DFT results

Calculations on Pt_{Ag} (site 3 of 4) in AuAg9In2 in P4/mmm (with 11.1% platinum) with WC yield a density of states within about 0.4 eV of the Fermi level of 0.318 states/eV per atom.

With rev-vdW-DF2, we obtain for Hf_{i}^{0} in FeB-type HfSi (32-site supercell) a density of states within about 0.4 eV of the Fermi level of 0.398 states/eV per atom.

With r2SCAN, we obtain for a neutral C vacancy in Ti4CN in Cmmm (24-atom cell) a density of states within about 0.4 eV of the Fermi level of 0.569 states/eV per atom.

With PBEsol, we obtain for Zn_{Mg} (site 3 of 3) in LiMg7 in P-6m2 (+0.5% (0001) epitaxial strain, dopant fraction 1/21) a density of states within about 0.4 eV of the Fermi level of 0.379 states/eV per atom.

Calculations on Ti2W2AlC3 in P3m1 with r2SCAN yield a density of states within about 0.4 eV of the Fermi level of 0.279 states/eV per atom.

With WC, we obtain for PtAgCuIn in Pmmm a density of states within about 0.4 eV of the Fermi level of 0.363 states/eV per atom.

With PBE, we obtain for TaNbC2 in P-6m2 a density of states within about 0.4 eV of the Fermi level of 0.735 states/eV per atom.

Calculations on Si2GeSn in R3m with PBE yield a density of states within about 0.4 eV of the Fermi level of 0.092 states/eV per atom.

Calculations on TaWS4 in P-6m2 with rev-vdW-DF2 yield a density of states within about 0.4 eV of the Fermi level of 0.333 states/eV per atom.

Calculations on Si_{Li}^{0} (11-fold site) in Li2Si in R-3m (24-site supercell) with PBE yield a density of states within about 0.4 eV of the Fermi level of 0.258 states/eV per atom.

Calculations on Sn_{Zn} (site 6 of 7) in Ag3Zn7 in P3m1 (with 4.76% tin) with PBE (remark: doubtful) yield a density of states within about 0.4 eV of the Fermi level of 0.266 states/eV per atom.

With PBEsol, we obtain for Ni_{Cu} (site 5 of 6) in Co4Cu3 in P3m1 (with 16.7% nickel) a density of states within about 0.4 eV of the Fermi level of 0.864 states/eV per atom, a spin polarisation near the Fermi level of -51.85 %, a net spin moment of the cell of 12.99 μB and a largest spin moment on one atom of 1.661 μB.

With PBEsol, we obtain for Cu_{Hf}^{0} in MoSi2-type Hf2Cu (biaxial ε_∥ = -1% on (001), 27 atoms/cell) a density of states within about 0.4 eV of the Fermi level of 0.701 states/eV per atom.

Calculations on Sn4As3P in Pm-3m with PBE yield a density of states within about 0.4 eV of the Fermi level of 0.371 states/eV per atom, a shear modulus (Hill average) of 34.60 GPa, a Young's modulus (Hill average) of 88.34 GPa, a highest zone-centre vibration of the computed cell of 157.0 cm⁻¹, an energy of mixing from SnP and SnAs in the Fm-3m structure of 10.10 meV/atom and a Poisson's ratio (Hill average) of 0.277.

With TPSS, we obtain for TiSn3S4Te4 in C2/m a density of states within about 0.4 eV of the Fermi level of 0.393 states/eV per atom.

With PBEsol, we obtain for N_{S} in PaSO in F-43m (substituted fraction x = 1/8) a density of states within about 0.4 eV of the Fermi level of 1.450 states/eV per atom.

Calculations on P substituting for Se (next to 3 W) in NbWSe4 in P-6m2 (25% P) with r2SCAN+rVV10 (remark: doubtful) yield a density of states within about 0.4 eV of the Fermi level of 0.622 states/eV per atom.

With PBEsol, we obtain for Ti3InN4 in Pm-3m a density of states within about 0.4 eV of the Fermi level of 0.457 states/eV per atom.

With WC, we obtain for Sn6Ge3PbSi2 in C2 a density of states within about 0.4 eV of the Fermi level of 0.100 states/eV per atom.

With PBE+D3, we obtain for CaGaGe in P6_3/mmc a density of states within about 0.4 eV of the Fermi level of 0.197 states/eV per atom.

Calculations on V_{W}^{0} in WTaN2 in P-6m2 (36-site supercell) with rev-vdW-DF2 yield a density of states within about 0.4 eV of the Fermi level of 0.189 states/eV per atom.

With r2SCAN, we obtain for Sc3B5As7P in Pm a density of states within about 0.4 eV of the Fermi level of 0.248 states/eV per atom.

With LDA, we obtain for Sb_{Ge} (next to 3 Ni and 3 Pt) in Pt3Ni4Ge3Si in P3m1 (with 16.7% antimony) a density of states within about 0.4 eV of the Fermi level of 0.450 states/eV per atom.

With LDA, we obtain for V_{O}^{0} (next to 1 Nb and 2 Ti) in TiNbO4 in P-42_1m (24-site supercell) a density of states within about 0.4 eV of the Fermi level of 0.593 states/eV per atom.